| formula | system | functional | remark | result |
|---|---|---|---|---|
| bare Ru(0001) | reaction Ru(EtCp)2 → C14H17Ru* + H* (by C-H scission; Ru(EtCp)2 = bis(ethylcyclopentadienyl)ruthenium) at a full inhibitor layer of benzenethiol (bound by PhSH → C6H5S* + ½ H2; 1.9 per nm²), 1.57 nm² cell | r2SCAN+rVV10 | the inhibitors move aside, over an unknown barrier | Bader charge of the reacting Ru atom at the transition state 0.10 e; Bader charge of the reacting C atom at the transition state -0.25 e; Bader charge of the reacting H atom at the transition state -0.04 e |
| bare copper(111) | reaction Ru(PhEt)(Et-chd) → Ru(PhEt)* + Et-chd* (Ru(PhEt)(Et-chd) = (1-ethyl-1,4-cyclohexadiene)(ethylbenzene)ruthenium), lateral cell area: 1.48 nm² | r2SCAN+rVV10 | its electronic state is in doubt; the saddle covers only part of the step; the saddle may be that of another motion | Bader charge of the reacting Ru atom at the transition state 0.37 e |
| disordered RuO₂ layer on Ru(0001), with 3.8 OH per nm² (a model of ruthenium's native oxide) | reaction Ru(EtCp)2 → C14H17Ru* + H* (by C-H scission, and then H2O leaves to the gas; Ru(EtCp)2 = bis(ethylcyclopentadienyl)ruthenium) at a full inhibitor layer of pyridine (bound by pyridine → pyridine*; 1.9 per nm²), lateral cell area: 1.57 nm² | r2SCAN+rVV10 | one patch of a glass that a learned potential made; the reference layer relaxed to a lower form | Bader charge of the reacting Ru atom at the transition state 1.38 e; Bader charge of the reacting O atom at the transition state -1.09 e; Bader charge of the reacting C atom at the transition state -0.39 e; Bader charge of the reacting H atom at the transition state 0.40 e |